Task: estimate the r2SCAN result for BaO₄SrTi (#107).
Answer: polaron mass for electrons 2.3 mₑ

Task: estimate the r2SCAN result for X1 phase O₅SiY₂.
Answer: polaron mass for electrons 4.5 mₑ

Q: What does r2SCAN give for CoSSb (#61)?
A: The polaron mass for electrons is 2.2 mₑ.

Q: What does r2SCAN give for BLa₃O₃S₃ (#2)?
A: The polaron mass for electrons is 1.5 mₑ and the m* (hole polaron) is 2.1 mₑ.

Q: What does r2SCAN give for Nd₂O₂Te (#139)?
A: The polaron mass for electrons is 11 mₑ.

Q: What does r2SCAN give for Y3Bi5O12 (I-43m)?
A: The polaron mass for electrons is 4.6 mₑ.

Task: estimate the r2SCAN result for FOY (#61).
Answer: polaron mass for electrons 6.8 mₑ

Task: estimate the r2SCAN+rVV10 and r2SCAN result for AgBiS₈Y₄ (#160).
Answer: polaron mass for electrons 1.1 mₑ

Q: What does r2SCAN give for Li₂NbO₃ (#12)?
A: The polaron mass for electrons is 4.5 mₑ.

Task: estimate the r2SCAN result for margarosanite (Ca₂O₉PbSi₃).
Answer: polaron mass for electrons 4.6 mₑ

Task: estimate the r2SCAN result for AsNiSc (#216).
Answer: polaron mass for electrons 0.96 mₑ